Simulation summary

Ca2AuGa7 (P4mm), 197Au Mössbauer spectroscopy
functional: r²SCAN
Mössbauer quadrupole splitting of gold: -2.13 mm/s
Au-site Vzz: -20.1 ×10²¹ V/m²
gold electric field gradient (EFG) asymmetry parameter: 0.00

PbI2/Mo0.75W0.25S2 heterobilayer
functional: HSE06 with a spin-orbit shift
theoretical band gap Eg of the bottom layer: 2.064 eV
theoretical band gap Eg of the top layer: 2.450 eV

Rh3Ir (P4/mmm), 193Ir Mössbauer spectroscopy
functional: r²SCAN
Mössbauer quadrupole splitting of iridium: 0.12 mm/s
Ir-site Vzz: 0.81 ×10²¹ V/m²
iridium electric field gradient (EFG) asymmetry parameter: 0.00

Y2WIr3 (P63/mmc), 193Ir Mössbauer spectroscopy
functional: r²SCAN
Mössbauer quadrupole splitting of iridium: -2.29 mm/s
Ir-site Vzz: -14.0 ×10²¹ V/m²
iridium electric field gradient (EFG) asymmetry parameter: 0.60

CsAuI2 (C2/m), 197Au Mössbauer spectroscopy
functional: r2SCAN+rVV10
Mössbauer quadrupole splitting of gold: -4.08 mm/s
Au-site Vzz: -38.0 ×10²¹ V/m²
gold electric field gradient (EFG) asymmetry parameter: 0.28

monazite-type BiAsO4, tungsten-on-arsenic substitution (WAs), in the growth that favours it most
functional: r2SCAN with HSE06 band edges
formation energy (EF = Eg/2): 0.29 eV

Sc4Co2Ni (R-3m)
functional: r²SCAN
remark: The state that began with all its spins parallel has lost its moments, and lies 11 meV per spin above this order in r2SCAN, which is far less than parallel spins do in the model. So its spins don't follow the model, and none of these values can be relied on
Weiss constant θ: -94 K

CuHg2BS4 (I-4), manganese-on-copper substitution (MnCu), in the growth that favours it most
functional: r2SCAN with HSE06 band edges
remark: further charges may be stable
formation energy at the VBM for charge state +1: -0.36 eV